At the r²SCAN+rVV10 level, hexagonal Nb₂Co₃Sn (101̄0) (P6₃/mmc) (t_film = 4.3 Å) shows a work function of 4.22 eV.
According to HSE06, a (100) film of Ti2ZnAl3 (about 8 Å thick (on the ordered crystal's own axes), with Ga for the outermost Al) has a work function of 4.16 eV.
According to rMS-RPBEl, the (10-10) surface of HfZr2 (P6/mmm) (8.6 Å film) has a work function of 3.11 eV.
At the r²SCAN+SOC level, tetragonal Ag₃Te₂ (001) (P4̄2₁m) (t_film = 20.5 Å) shows a work function of 5.17 eV.
At the HSE06 level, monoclinic CoCu₂Al₄ (010) (Cm) (t_film = 5.5 Å) (remark: doubtful) shows a work function of 4.11 eV.
At the N12 level, tetragonal Ti₈Si (100) (I4/mmm) (t_film = 12.9 Å) shows a work function of 3.29 eV.
According to HSE06, tetragonal Ti₄NO (110) (I4₁md) (t_film = 12.3 Å) (remark: doubtful: the cells may differ in a second way, such as a distortion that only some of them made, so their differences needn't come from the stated change) has a work function of 3.38 eV.
According to r²SCAN+SOC, hexagonal Y₃RuAl₃Sn₂ (101̄0) (P6̄2m) (t_film = 18.6 Å) has a work function of 3.35 eV.
According to r²SCAN+SOC, orthorhombic Ba₃Sr₂Ca (100) (Cmmm) (t_film = 16.6 Å) has a work function of 2.46 eV.
According to r²SCAN+rVV10, orthorhombic Zr₃CoGe₂ (001) (Pnma) (t_film = 10.4 Å) has a work function of 4.15 eV.
At the AM05 level, Heusler ScCu₂Al (110) (t_film = 6.5 Å) shows a work function of 3.51 eV.
At the GGA-PBEsol level, TiSi2-type titanium digermanide (110) (t_film = 4.3 Å) shows a work function of 3.98 eV.
At the rVV10 level, rhombohedral palladium (0001) (R3̄m) (t_film = 4.5 Å) shows a work function of 5.48 eV. Experimentally, Pd (Fm-3m) has a work function of 5.12 eV (given as minus the chemical potential of the bulk metal).
At the TM level, a (001)-cut slab of MgZrSn (thickness t ≈ 8 Å (ordered-cell indices), Pb substitution at the outermost Sn sites) shows a work function of 4.10 eV.
According to r²SCAN, orthorhombic Pd₅Sn (010) (Cmmm) (t_film = 11.4 Å) has a work function of 4.81 eV.
According to r²SCAN-L, orthorhombic Ca₂IrPdZn (100) (Imm2) (t_film = 4.2 Å) has a work function of 3.21 eV.
At the GGA-PBEsol level, the (11-20) surface of RuTlTeO6 (P312) (5.3 Å film) shows a work function of 6.03 eV.
At the PBEsol+SOC level, orthorhombic Nb₈Fe (001) (Fmmm) (t_film = 6.8 Å) shows a work function of 4.73 eV.
At the LDA level, a (101̄0)-cut slab of La₂Ir (ca. 11 Å thick, outermost lanthanum exchanged for cerium) shows a work function of 2.96 eV.
At the GGA-PBEsol level, the (001) surface of Pd3AuCu (C2/c) (8.9 Å film) shows a work function of 5.33 eV.
According to v2-sregTM, a (001)-cut slab of Sc₃Ir₂Ga₄ (approximately 14 Å thick, indexed in the unit cell of the ordered structure) has a work function of 4.21 eV.
According to GGA-PBEsol, cubic YScAgCu (110) (F4̄3m) (t_film = 9.7 Å) has a work function of 3.38 eV.
According to HSE06, tetragonal Nb₂VAu (110) (P4/mmm) (t_film = 6.8 Å) has a work function of 4.37 eV.
According to HSE06, trigonal CoCu₃In₆ (112̄0) (P3m1) (t_film = 4.5 Å) (remark: doubtful) has a work function of 4.23 eV.
According to r²SCAN, a (112̄0)-cut slab of LaTaSi₃ (thickness t ≈ 9 Å (ordered-cell indices), Ge substitution at the outermost Si sites) has a work function of 4.32 eV.
At the r²SCAN+SOC level, the (10-10) surface of Zr2Ta3Ir (P63/mmc) (14.3 Å film) shows a work function of 3.89 eV.
At the r²SCAN+SOC level, the (0001) surface of Ti3Mo2 (R-3m) (18.3 Å film) shows a work function of 3.70 eV.
At the HSE06 level, tetragonal Mg₄LaIr₂ (100) (P4₂/mnm) (t_film = 12.6 Å) shows a work function of 3.77 eV.
According to r²SCAN, the (001) surface of Sc3GeTe2 (Fddd) (6.0 Å film) has a work function of 3.70 eV.
According to HISS, the (101) surface of Nb5VW4 (P4/mmm) (6.3 Å film) has a work function of 3.75 eV.
At the mBEEF level, a (100)-cut slab of HfGe₂BiO₈ (thickness t ≈ 10 Å) shows a work function of 7.17 eV.
According to TASK, tetragonal RhPdZnGa (110) (P4mm) (t_film = 8.6 Å) has a work function of 4.54 eV.